Calculated properties

| compound | symmetry | system | functional | remark | result | experiment |
|---|---|---|---|---|---|---|
| ordered Zr0.5Ti0.5Si | P2_1/m | - | r²SCAN+rVV10 | - | electronic density of states near the Fermi level (within about 0.4 eV) 0.345 states/eV per atom | - |
| hcp Ti (11-20) | - | 4.3 Å thick film | DFT-PBEsol | - | workfunction 3.4 eV | Ti (P63/mmc): work function 4.09 eV (thermionic emission) |
| WMoSi4 | Cmmm | neutral W vacancy, 36-atom cell, from the pure elements | DFT-PBE | doubtful: it includes the strain energy of another functional's geometry | defect formation enthalpy ΔHf 3.2 eV | - |
| Al2As3GaInP | Pm | - | DFT-PBEsol | - | average distance from Ga to its 4 nearest neighbors 2.436 Å; average distance from Al to its 4 nearest neighbors 2.444 Å | - |
| Hf2ZrS3Se3 | P3m1 | As substituting for Se (site 3 of 3), 1 in 12 | PBE+D3(BJ) | - | a-axis lattice constant 3.661 Å; c lattice constant 17.64 Å; average distance from the dopant site to its 3 nearest neighbors 2.703 Å; ΔV/V (per-atom volumes) -1.034 % | - |
| Hf2Se6Zr | C2/m | nanosheet, 1L | vdW-DF-C09 | - | cleaving energy 0.4 J/m^2 | - |
| Se2SnZn | R3m | nanosheet, 2-layer | DFT (LDA) | - | calculated Eg^dir 0.795 eV | - |
| V4GaS8 | F-43m | (001) surface, 4.8 Å film | DFT-PBEsol | - | IP 5.3 eV | - |
| cubic BAs | F-43m | neutral As vacancy, 54-atom cell, B-rich | DFT (r2SCAN) | - | defect formation enthalpy ΔHf 5.5 eV | - |
| Nb3Te4 (0001) | P6_3/m | 9.1 Å thick film | DFT (LDA) | - | electronic density of states near the Fermi level (within about 0.2 eV) 0.876 states/eV per atom | - |
| ordered Ge0.9Si0.1 | R3m | As_{Ge} center (site 4 of 9), 1-in-36 replacement | PBE+D3 | doubtful: it includes the strain energy of another functional's geometry | substitutional energy 0.2 eV | - |
| alpha-ThSi2-type LaSi2 | - | - | DFT-PBEsol | - | electronic density of states near the Fermi level (within about 0.4 eV) 0.501 states/eV per atom | - |
| mitrofanovite Pt3Te4 (10-11) | - | 10.4 Å thick film | PET-OMat-S (machine-learned potential) | - | surface energy σ 0.6 J/m^2 | - |
| C-type Lu2O7Si2 | - | - | DFT-PBEsol | - | direction-averaged optical dielectric constant 3.320; orientationally averaged refractive index in the long-wavelength limit 1.822 | Lu2O7Si2 (C2/m): refractive index 1.74 (Ce-doped) |
| Hg | P6/mmm | neutral Hg_{i} center, 27-atom simulation cell | DFT-PBE | - | electronic density of states near the Fermi level (within about 0.4 eV) 0.202 states/eV per atom | - |
| β-LiAl | Fd-3m | (110) surface, 6.7 Å film | DFT-PBEsol | - | workfunction 4.1 eV | - |
| AlCoCu (11-20) | P3m1 | 5.3 Å thick film | MACE-MPA-0 (machine-learned potential) | - | surface energy σ 1.5 J/m^2 | - |
| KNaI2 | R-3m | Cl substituting for I, 1 in 14 | DFT (LDA) | doubtful: it includes the strain energy of another functional's geometry | substitutional energy -0.6 eV | - |
| N3Ti2Zr | I4/mmm | Mo_{Zr} center, 1-in-5 replacement | optB88-vdW | doubtful: it includes the strain energy of another functional's geometry | substitutional energy 2.9 eV | - |
| S2Se2SnTa | Pm | nanosheet, 1L | r²SCAN+rVV10 | - | electronic density of states near the Fermi level (within about 0.2 eV) 0.382 states/eV per atom | - |
| NW (10-10) | P6_3mc | 5.0 Å thick film | DFT-PBEsol | - | ⟨dNN⟩ 1.912 Å; geometric slab thickness excluding atomic radii 3.463 Å; minimum interatomic distance 1.912 Å | - |
| Cu2Sb2Sr | Cmme | Pd_{Cu} center (5-fold site), 1-in-12 replacement | vdW-DF-C09 | doubtful: it includes the strain energy of another functional's geometry | substitutional energy -0.8 eV | - |
| HfZrN | Pmn21 | (100) surface, 8.2 Å film | r²SCAN+SOC | doubtful: it includes the strain energy of another functional's geometry | surface energy σ 2.4 J/m^2 | - |
| AsF6Rb | R-3 | neutral v_{F} center, 24-atom simulation cell | r²SCAN+D4 | - | calculated maximum bandgap in the neighbourhood of the Fermi energy 2.774 eV; calculated occupied-unoccupied gap 1.638 eV | - |